Calculated properties

Within GGA-PBEsol, a kink in a ledge lying along [1-11] on the (110) surface plane of W (Im-3m) (modeled as a stepped and kinked (11 7 -2) surface, not reconstructed, inter-kink distance = 7.3 Å, terrace width = 8.7 Å) (remark: not checked against measurements; depends on the convention for the step's length, here its perpendicular projection) is found to have a kink formation energy (one of two distinct kink types) of 595 meV.
A single B-step kink (close-packed step, triangular microfacet) on (111) of Co (Fm-3m) (modeled as a stepped and kinked (13 15 7) surface, not reconstructed, inter-kink distance = 8.6 Å, terrace width = 7.1 Å) was studied in LDA on rescaled PBEsol geometries (remark: the same calculation in r2SCAN+rVV10 missed its lab check), where its E_kink equals 287 meV, its average distance between independent, thermally generated kinks as estimated at 25 °C equals 8600 nm, its average distance between independent, thermally generated kinks as estimated at 200 °C equals 140 nm and its average distance between independent, thermally generated kinks as estimated at 400 °C equals 17 nm.